Computed values

Within transition-state theory on rev-vdW-DF2//r2SCAN+rVV10 (no better than guessing on published processes), the initial uptake of tricarbonyl(trimethylenemethane)ruthenium after the inhibitor benzotriazole (100 Pa; a layer with a one-molecule gap in each cell wherever it stays) on Ru(0001) (bare) versus SiOCH, represented by methylated amorphous SiO2 with 2.8 Si–CH3 and 1.4 OH per nm² (precursor pressure of 10 Pa) (remark: this method missed its lab check on sticking probabilities; first steps on ideal surfaces, not a film's selectivity; one patch of a glass that a learned potential made; the limits are for a further step that takes 1 s or no time; the slab may have a lower form; this approach missed its lab check on selectivity; uptake on Ru(0001) may be too high; uptake on SiOCH may be too low) is found to have a lower bound on log10 of the ratio of uptake rates, Ru(0001) to SiOCH, at 250 °C of 9.9, a lower bound on log10 of the ratio of uptake rates, Ru(0001) to SiOCH, at 350 °C of 9.0, a maximum log10 ratio of uptake rates, Ru(0001) over SiOCH, at 250 °C (upper bound) of 12.3 and a maximum log10 ratio of uptake rates, Ru(0001) over SiOCH, at 350 °C (upper bound) of 13.1.